Computed values

| formula | case | theory | remark | result |
|---|---|---|---|---|
| amorphous InGaZnO4 (cooled at 270 K/ps) | O atom (bonded to 2 In and 1 Ga at 1.86 to 2.16 Å), defect-free, quenched sample 3 | DFT-r2SCAN | such values missed their lab check; a learned potential made the glass | oxygen-17 quadrupolar coupling C_Q 5.46 MHz; EFG asymmetry parameter η 0.60 |
| amorphous In-Ga-Zn-O (In:Ga:Zn = 2:1:2) | O atom (bonded to 2 Ga and 2 Zn; 2.35 Å from the defect) at interstitial H (charge -1; as H on metal; nearest metals Ga at 1.7 Å, Ga at 1.8 Å, In at 2.7 Å, Zn at 3.0 Å and Ga at 3.3 Å) | HSE06 on r2SCAN geometries | such values missed their lab check; a learned potential made the glass; usually not the lowest form at this charge | oxygen-17 quadrupolar coupling C_Q -1.63 MHz |
| amorphous In-Ga-Zn-O (In:Ga:Zn = 1:2:1) | O atom (bonded to 1 In and 2 Ga at 1.88 to 2.11 Å), defect-free, quenched sample 2 | DFT-r2SCAN | such values missed their lab check; a learned potential made the glass | oxygen-17 quadrupolar coupling C_Q 4.25 MHz; EFG asymmetry parameter η 0.38 |
| amorphous In-Ga-Zn-O (In:Ga:Zn = 1:1:2) | O atom (bonded to 1 In and 2 Ga; 2.79 Å from the defect) at an O vacancy holding one H (charge +1; as H on metal; the missing O was bonded to 1 Ga and 2 Zn; nearest metals Ga at 1.8 Å, Zn at 2.0 Å, Zn at 2.5 Å, Zn at 3.5 Å and Zn at 3.7 Å) | DFT-r2SCAN | such values missed their lab check; a learned potential made the glass | oxygen-17 quadrupolar coupling C_Q 5.95 MHz; EFG asymmetry parameter η 0.65 |
| amorphous Ga-Zn-O with Ga:Zn = 1:2 | O atom (bonded to 1 Ga and 3 Zn; 3.86 Å from the defect) at interstitial H (charge +1; as a hydroxyl; nearest metals Zn at 2.3 Å, Ga at 2.4 Å, Ga at 2.8 Å, Zn at 3.0 Å and Zn at 3.1 Å) | LAK on r2SCAN geometries | such values missed their lab check; a learned potential made the glass; includes a lasting rearrangement of the glass | oxygen-17 quadrupolar coupling C_Q -1.66 MHz |
| amorphous In-Ga-Zn-O (In:Ga:Zn = 10:1:1) | O atom (bonded to 4 In; 3.53 Å from the defect) at interstitial H (charge +1; as a hydroxyl; nearest metals In at 2.7 Å, In at 2.7 Å, In at 2.8 Å, In at 2.8 Å and In at 2.9 Å) | LAK on r2SCAN geometries | such values missed their lab check; a learned potential made the glass | oxygen-17 quadrupolar coupling C_Q 1.96 MHz |
| amorphous In-Ga-Zn oxide (In:Ga:Zn = 1:3:6) | O atom (bonded to 1 Ga and 3 Zn; 3.69 Å from the defect) at interstitial H (charge -1; as a hydroxyl; nearest metals Ga at 2.3 Å, Zn at 2.4 Å, Zn at 2.7 Å, Zn at 2.8 Å and In at 3.0 Å) | LAK on r2SCAN geometries | such values missed their lab check; a learned potential made the glass; metals trap two of the electrons, and in HSE06 such forms are almost never as stable as charge +1 | oxygen-17 quadrupolar coupling C_Q -1.46 MHz |
| amorphous In-Ga-Zn oxide (In:Ga:Zn = 1:1:4) | O atom (bonded to 1 In, 1 Ga and 1 Zn at 1.83 to 2.06 Å), defect-free, quenched sample 3 | LAK on r2SCAN geometries | such values missed their lab check; a learned potential made the glass | oxygen-17 quadrupolar coupling C_Q -3.98 MHz |